Computed values

Compound	Symmetry	Theory	E_f [eV per atom]	experiment
NaCu2TaS4	Ama2	r2SCANh	-0.94	-
NaGaP	C2/m	DFT-r2SCAN	-0.50	-
Ba3(BO3)As	P6_3/mmc	DFT-r2SCAN	-2.54	-
ScPdSb	P6_3/mmc	DFT-r2SCAN	-0.90	-
LaAlSi2	P-3m1	DFT-r2SCAN	-0.56	-
Tl2B2Se7	C2/c	HSE06+D3	-0.27	-
LiWO3	R3c	DFT-r2SCAN	-2.29	-
Ag5Cr2F12	C2/m	r2SCAN+U	-1.97	-
Y2SbO2	I4/mmm	DFT-r2SCAN	-2.97	-
LiPbF5	C2/c	DFT-r2SCAN	-2.40	-
In2Te	P-3m1	DFT-r2SCAN	-0.28	In2Te (phase not stated): formation enthalpy = -19 kcal/mol (298 K)
aluminum orthovanadate	P-1	DFT-HSE06	-2.72	-